Computed values

When CoFe(PO₄)₂ [P1, no. 1] is calculated with r2SCAN+U, the mean Bader atomic volume of cobalt is 8.4 Å3, the mean Bader atomic volume of iron is 7.5 Å3, the mean Bader atomic volume of phosphorus is 2.8 Å3 and the mean Bader atomic volume of oxygen is 14.8 Å3.
When C₁₂H₁₀CdCl₂N₂O₆ [P2₁/c, no. 14] is calculated with r2SCAN+rVV10 shifted to the HSE06 gap, the long-wavelength limit of the optical refractive index n∞ is 1.72, the high-frequency dielectric constant ε∞ is 2.97, the real refractive index (589 nm) is 1.76, the Δn (long-wavelength limit) is 0.211, the Δn(589 nm) is 0.235 and the Abbe number is 28.
When Y₃Mg₃IrCuGa [P-6, no. 174] is calculated with r²SCAN, the mean atoms-in-molecules (AIM) charge on Y is 1.54 e, the mean atoms-in-molecules (AIM) charge on Mg is 1.33 e, the mean atoms-in-molecules (AIM) charge on Ir is -3.28 e, the mean atoms-in-molecules (AIM) charge on Cu is -2.99 e and the mean atoms-in-molecules (AIM) charge on Ga is -2.34 e.
When Ba₂Au₄SnBi₃ [P-4m2, no. 115] is calculated with r2SCAN+rVV10, the interband imaginary permittivity ε″ at 0.5 eV is 67, the interband imaginary permittivity ε″ at 0.75 eV is 28, the interband imaginary permittivity ε″ at 1 eV is 20, the interband imaginary permittivity ε″ at 1.25 eV is 19, the interband imaginary permittivity ε″ at 1.5 eV is 19 and the interband imaginary permittivity ε″ at 2 eV is 18.
We ran r2SCAN+U on LiCa2Mn2Si5O14(OH) [P-1] and found that its minimum hydrogen–oxygen bond distance d_min is 1.05 Å, its minimum silicon–oxygen bond distance d_min is 1.59 Å, its minimum lithium–oxygen bond distance d_min is 1.93 Å, its minimum manganese–oxygen bond distance d_min is 2.08 Å and its minimum calcium–oxygen bond distance d_min is 2.30 Å.
When ZnInSnCl₅ [C2/c, no. 15] is calculated with HSE06, the computed VBM–CBM gap is 3.8 eV.
When YAuGe [P63mc] is calculated with r²SCAN, the interband imaginary permittivity ε″ at 3 eV is 12 and the interband imaginary permittivity ε″ at 5 eV is 8.5.
We ran r2SCAN+U on CaV(PO₄)₂ [C2/m, no. 12] and found that its effective mass of holes in the b direction is 3.1 m₀ and its mh at 30° to [001] is 24 m₀.